We ran DFT-HSE06 on rubidium potassium osmium oxide (Rb$_2$K$_3$OsO$_6$) (C2/m, monoclinic) and found that its calculated band-gap energy is 1.44 eV.
We ran DFT-HSE06 on Lu$_2$SiAt$_2$ (R$\bar{3}$m, rhombohedral) and found that its calculated band-gap energy is 0.42 eV.
When C14H17NO2 (P21) is calculated with DFT-HSE06, the calculated band-gap energy is 5.35 eV.
When Ba2NdPaAs4 (P2/m) is calculated with DFT-HSE06 (remark: 4f levels left out), the calculated band-gap energy is 0.38 eV.
We ran DFT-r2SCAN on Ti2Ge (I4/mcm) and found that its calculated band-gap energy is 0.00 eV.
We ran DFT-r2SCAN on intermetallic TiNbV (P4/nmm, tetragonal) and found that its calculated band-gap energy is 0.00 eV.
When titanium tantalum selenide (TiTa$_3$Se$_6$) (P6$_3$22, hexagonal) is calculated with DFT-HSE06, the calculated band-gap energy is 0.10 eV.
When SrGa4Te7 (Pmn21) is calculated with DFT-HSE06, the calculated band-gap energy is 1.85 eV.